Calculated properties

Mg₂AlSi (No. 11)
functional: r²SCAN
electrons per atom (filled shells, Al 3p): 2.7
band centre from the Fermi level (filled shells, Al 3p): -3.57 eV
electrons per atom (filled shells, Si 3p): 3.9
band centre from the Fermi level (filled shells, Si 3p): -3.16 eV

Ag₃ZrCl₂F₆ (No. 12)
functional: HSE06
sizes of the largest moments within atomic spheres (Ag): 0.37 μB
sizes of the largest moments within atomic spheres (Cl): 0.13 μB

monoclinic YO(OH)
functional: r²SCAN
gap slope with pressure: 29.0 meV/GPa
calculated gap slope with log volume: -3.36 eV
calculated least direct gap slope with log volume: -3.43 eV
hydrostatic bulk modulus: 116 GPa

C22H18CuN10O14S4 (P-1)
functional: r2SCAN+rVV10 shifted to the HSE06 gap
refractive index at 589 nm (at 46° from a): 1.67
refractive index at 589 nm (at 42° from b): 2.09
refractive index at 589 nm (at 41° from c): 2.13

nalipoite (NaLi₂PO₄)
functional: r2SCAN shifted to the HSE06 gap
onset of direct absorption at 1 per μm: 8.28 eV
calculated onset above band gap: 1.03 eV
onset of direct absorption at 10 per μm: 8.73 eV
direct absorption at 589 nm: 0.00 per μm
efficiency of an ideal solar cell 0.5 μm thick by direct absorption: 0.0 %

Y₃Cu₄Sn₄ (No. 71)
functional: r²SCAN
states at the Fermi level: 0.19 per eV per atom

Ba₃Ga₂O₆ (No. 139)
functional: r²SCAN
elastic constant (C11): 157 GPa
elastic constant (C12): 118 GPa
elastic constant (C13): 59.4 GPa
elastic constant (C33): 182 GPa
elastic constant (C44): 45.7 GPa
elastic constant (C66): 104 GPa

Pb₂As₃O₆Br (No. 11)
functional: r²SCAN
bulk over shear modulus: 2.12
longitudinal sound speed: 2.81 km/s
transverse sound speed: 1.51 km/s
mean sound speed: 1.69 km/s
Debye temperature: 188 K
minimum lattice thermal conductivity: 0.45 W/(m K)

C10H17N3O4 (P21)
functional: r2SCAN + SOC
valence spin splitting: 2 meV
conduction spin splitting: 0.00 meV

Ba₄Sr₂Au (No. 12)
functional: r²SCAN
elastic constant (C11): 20.3 GPa
elastic constant (C12): 4.2 GPa
elastic constant (C13): 10.4 GPa
elastic constant (C22): 21.1 GPa
elastic constant (C23): 8.2 GPa
elastic constant (C33): 11.2 GPa

SmMoO₄F (No. 14)
functional: r²SCAN
shear modulus: 35.6 GPa
Young's modulus: 93.6 GPa
Poisson ratio: 0.32
density: 5.30 g/cm³
hydrostatic bulk modulus: 84.9 GPa
universal anisotropy index: 0.25

Ba₃Ag₂Ga₉ (No. 71)
functional: r²SCAN
electrons per atom (filled shells, Ba 5p): 5.9
band centre from the Fermi level (filled shells, Ba 5p): -13.39 eV
electrons per atom (filled shells, Ag 4d): 9.8
band centre from the Fermi level (filled shells, Ag 4d): -4.85 eV
electrons per atom (filled shells, Ga 4s): 1.2
band centre from the Fermi level (filled shells, Ga 4s): -6.03 eV